[r²SCAN+rVV10 with HSE06 band edges] PbS (100)/SnO (001) interface: valence offset (film less substrate) = 0.00657 eV, conduction offset (film less substrate) = 0.208 eV
[r²SCAN+rVV10] P42/mnm MgF2(110) on P63mc AlN(10-10): work of separation = 1.59 J/m², shortest distance across = 1.79 Å, interface dipole = 0.248 eV
[HSE06 with spin–orbit coupling] junction between GaSb0.3125As0.6875 and Ga0.125Al0.875As grown on Al0.75Ga0.25As(001): electron barrier from the first layer into the second = 0.0966 eV, hole barrier from the first layer into the second = 0.984 eV, calculated first layer's gap = 0.902 eV, calculated second layer's gap = 1.98 eV
[DFT (r2SCAN)] V4ZnAl [#123]: largest atomic moment = 1.24 μB, magnetisation = 0.00 T, size of the spin polarisation at Fermi level = 0.00 %, lead of parallel spins over the best other order = -18 meV per magnetic atom
[r²SCAN+rVV10] Fm-3m Rb2Se(111) on Fm-3m K2Te(111): work of separation = 0.422 J/m², shortest distance across = 3.34 Å, interface dipole = -0.686 eV
[r²SCAN+rVV10] bilayer with ZrSe2 on top of PdS2: binding energy = 14.9 meV/Å², spacing = 3.24 Å, interface dipole = 0.105 eV
[r²SCAN+rVV10 with HSE06 band edges] GaP (100)/InPO4 (011) interface: valence offset (film less substrate) = 2.66 eV, conduction offset (film less substrate) = 0.345 eV
[r²SCAN with HSE06 band edges] Gd/BAs (001) Schottky contact (remark: this method failed a lab check: a barrier's change between two contacts on one III–V crystal; this method failed a lab check: a barrier's change between two nitrides or other such compounds on Si or Ge; 4f levels left out): electron barrier = 1.18 eV, hole barrier = 0.583 eV